compound  case  theory  remark  result
P63/m Nb3Te4(10-10) on P-4m2 InGaP2(001) [zincblende (100)]  -  r2SCAN+rVV10 with HSE06 band edges  this method failed a lab check: a barrier's change between two metals on one substrate  electron barrier 1.20 eV; hole barrier 0.58 eV
Re2P on Ga2AsSb(001)  -  r2SCAN with HSE06 band edges  this method failed its lab check  electron barrier -0.01 eV; hole barrier 0.42 eV
tetragonal CoPt (101)/cubic SiC2N4 (111) interface  -  r2SCAN+rVV10 with HSE06 band edges  this method failed a lab check: a barrier's change between two metals on one substrate  electron barrier 2.91 eV; hole barrier 2.66 eV
Fm-3m Cu(100) on P63/mmc MoTe2(0001)  -  r2SCAN+rVV10 with HSE06 band edges  this method failed a lab check: a barrier's change between two metals on one substrate  electron barrier 0.34 eV; hole barrier 0.87 eV
cubic LaCd (100)/trigonal CaSb2O6 (10-11) interface  -  r2SCAN+rVV10 with HSE06 band edges  this method failed a lab check: a barrier's change between two metals on one substrate  electron barrier 0.28 eV; hole barrier 4.53 eV
hexagonal AlB2 (10-11)/zinc-blende BN (110) interface  -  r2SCAN+rVV10 with HSE06 band edges  this method failed a lab check: a barrier's change between two metals on one substrate  electron barrier 2.92 eV; hole barrier 2.87 eV
Si (111) contacted by Fe3Si  -  r2SCAN with HSE06 band edges  this method failed its lab check  electron barrier 0.42 eV; hole barrier 0.70 eV
Si (110) contacted by HfNi2Ga  -  r2SCAN with HSE06 band edges  this method failed its lab check  electron barrier 0.43 eV; hole barrier 0.69 eV
AlGaN2 (10-10) contacted by Y2C  -  r2SCAN with HSE06 band edges  this method failed its lab check  electron barrier 2.90 eV; hole barrier 1.28 eV
a-Ti0.7Ta0.3O1.56N0.39 on top of GaSb  -  r2SCAN with hybrid band edges  a learned potential made the glass; this method failed its lab check  electron barrier 0.608 eV; hole barrier 2.64 eV
Cmcm TiSi2(021) on Pnma MoO3(100)  -  r2SCAN+rVV10 with HSE06 band edges  this method failed a lab check: a barrier's change between two metals on one substrate  electron barrier 0.16 eV; hole barrier 3.05 eV
orthorhombic Nb3B4 (001)/TiO2 (100) (P42/mnm) interface  -  r2SCAN+rVV10 with HSE06 band edges  this method failed a lab check: a barrier's change between two metals on one substrate  electron barrier 0.46 eV; hole barrier 2.92 eV
rhombohedral PdCoO2 (0001)/rhombohedral Al2O3 (0001) interface  -  r2SCAN+rVV10 with HSE06 band edges  this method failed a lab check: a barrier's change between two metals on one substrate  electron barrier 3.72 eV; hole barrier 4.48 eV
V on β-Ga2O3(010)  -  r2SCAN with HSE06 band edges  this method failed its lab check  electron barrier 0.14 eV; hole barrier 4.04 eV
4H-SiC (000-1) contacted by NbGe2  -  r2SCAN with HSE06 band edges  this method failed its lab check  electron barrier 2.14 eV; hole barrier 1.00 eV
hexagonal NbB2 (0001)/trigonal SrZn2P2 (0001) interface  -  r2SCAN+rVV10 with HSE06 band edges  this method failed a lab check: a barrier's change between two metals on one substrate  electron barrier 0.55 eV; hole barrier 0.90 eV
Fm-3m ThN(100) on P-43m Cu3NbSe4(100)  -  r2SCAN+rVV10 with HSE06 band edges  this method failed a lab check: a barrier's change between two metals on one substrate  electron barrier 0.34 eV; hole barrier 1.81 eV
hexagonal SrAg5 (11-21)/orthorhombic AlInN2 (010) [wurtzite (10-10)] interface  -  r2SCAN+rVV10 with HSE06 band edges  this method failed a lab check: a barrier's change between two metals on one substrate  electron barrier 0.99 eV; hole barrier 1.53 eV
film of RuAl (110) on Ta3N5 (011)  -  r2SCAN+rVV10 with HSE06 band edges  -  electron barrier 0.32 eV
H-phase Ti2AlN (0001)/rhombohedral La4Ti3O12 (01-12) interface  -  r2SCAN+rVV10 with HSE06 band edges  this method failed a lab check: a barrier's change between two metals on one substrate  electron barrier 0.47 eV; hole barrier 4.03 eV
monolayer SnS on Ta(111)  -  r2SCAN+rVV10 with HSE06 band edges  the sheet didn't stay whole; this method failed a lab check: a barrier's change between two contacts, against spectra  electron barrier 0.976 eV; hole barrier 1.161 eV
monoclinic Ni3Sn4 (100)/TiO2 (112) (I41/amd) interface  -  r2SCAN+rVV10 with HSE06 band edges  this method failed a lab check: a barrier's change between two metals on one substrate  electron barrier 0.25 eV; hole barrier 3.35 eV
H as an interstitial at the interface of TiSi(101) on Si(001)  1.69×10¹⁴ per cm²  DFT-HSE06  an idealized interface; the same calculation in r2SCAN failed its lab check  electron barrier 0.55 eV; hole barrier 0.61 eV
a-La0.7Sr0.3O1.35 on top of GaN  -  r2SCAN with hybrid band edges  a learned potential made the glass; this method failed a lab check: barrier for electrons  electron barrier 1.568 eV
Si (111) contacted by TiSi, with interfacial O  -  r2SCAN with HSE06 band edges  this method failed its lab check  electron barrier 0.39 eV; hole barrier 0.73 eV
cubic LiZn (111)/β-BaO2H2 (001) interface  -  r2SCAN+rVV10 with HSE06 band edges  this method failed a lab check: a barrier's change between two metals on one substrate  electron barrier 1.72 eV; hole barrier 4.76 eV
NiGa on ZnSe(110)  -  r2SCAN with HSE06 band edges  this method failed a lab check: a barrier's change between two contacts on one III–V crystal; this method failed a lab check: a barrier's change between two nitrides or other such compounds on Si or Ge  electron barrier 1.18 eV; hole barrier 1.11 eV
AlN (000-1) contacted by VNi3  -  r2SCAN with HSE06 band edges  this method failed its lab check  electron barrier 2.46 eV; hole barrier 3.14 eV
ZnO (000-1) contacted by Au3In  -  r2SCAN with HSE06 band edges  this method failed its lab check  electron barrier 0.70 eV; hole barrier 1.80 eV
Si (001) contacted by α-FeSi2, with interfacial Zr  -  r2SCAN with HSE06 band edges  this method failed its lab check  electron barrier 0.44 eV; hole barrier 0.67 eV
a-SiO1.45N0.36 on top of Ga2AsP  -  r2SCAN with hybrid band edges  a learned potential made the glass; this method failed its lab check  electron barrier 3.496 eV; hole barrier 2.09 eV
cubic BaNbO3 (100)/cubic SiC2N4 (100) interface  -  r2SCAN+rVV10 with HSE06 band edges  this method failed a lab check: a barrier's change between two metals on one substrate  electron barrier 1.29 eV; hole barrier 4.27 eV